Within r²SCAN+D3(BJ), trigonal FeMgSe (space group No. 164) is found to have an atomic volume of 20.7 Å3/atom. Within LAK, monoclinic CoBiS₃ (space group No. 12) (remark: doubtful) is found to have a hole conductivity effective mass (directional harmonic mean) of 1.450 m₀. trigonal K₂LiCrH₆ (space group No. 164) was studied in PBEsol, where its net magnetic moment μ equals 0.30 Bohr magnetons per atom. Within r2SCAN, hexagonal Hf₅Ga₄ (space group No. 193) is found to have a N(E) within ~0.4 eV of EF of 0.800 states/eV per atom. Within r2SCAN, Mo2WCo5Ni4 (space group Pmm2) (at 2 GPa) is found to have an a of 3.529 angstrom, a unit cell dimension b of 3.636 angstrom, a c of 10.61 angstrom, a calculated density of 11.04 g/cc, a mean nearest-neighbor separation of 2.482 angstrom and a minimum first-shell distance around Ni of 2.482 angstrom. Within mBEEF, La4PbAsTe2 (space group P2/m) (remark: doubtful: it includes the strain energy of another functional's geometry) is found to have an E_form of -1.54 eV atom⁻¹. Si2H7NS (space group Cc) was studied in HSE06 (remark: doubtful: it includes the strain energy of another functional's geometry), where its E_form equals -0.22 eV atom⁻¹. hexagonal UPtGa (space group No. 189) was studied in PBEsol+SOC, where its N(E) within ~0.2 eV of EF equals 1.597 states/eV per atom, its max. atomic spin moment ms equals 1.583 μ_B and its max. abs. orbital moment on a single atom equals 1.943 μ_B. Zr2Co2Au (space group Immm) was studied in PBEsol, where its N(E) within ~0.2 eV of EF equals 0.922 states/eV per atom and its max. atomic spin moment ms equals 0.000 μ_B. rhombohedral Nb₃TaC₃ (space group No. 160) was studied in WC (remark: doubtful: it includes the strain energy of another functional's geometry), where its E_form equals -0.65 eV atom⁻¹. Pb3Cd3S2Te4 (space group P4mm) was studied in HSEsol, where its calculated band gap equals 0.00 eV. AgIn5 (space group Cmmm) (-1.6% biaxial strain in the (100) plane) was studied in r2SCAN, where its N(E) within ~0.2 eV of EF equals 0.411 states/eV per atom, its E(ε) − E(0) equals 2.340 meV per atom and its average in-plane stress (tensile positive) equals -0.854 GPa. Within evGW0@r²SCAN, Ag2ZnGeS2Se2 (space group Fmm2) is found to have a calculated Eg (direct) of 1.075 eV. Within PBEsol, W3MoO12 (space group I4mm) (+1% biaxial strain in the (110) plane) (remark: doubtful) is found to have a hole conductivity effective mass (directional harmonic mean) of 1.643 m₀. triclinic Co₂PdPtNi₅ (space group No. 1) was studied in HSEsol, where its net magnetic moment μ equals 1.01 Bohr magnetons per atom. Within BLYP, orthorhombic Cd₃SSeTe (space group No. 44) is found to have an atomic volume of 25.7 Å3/atom.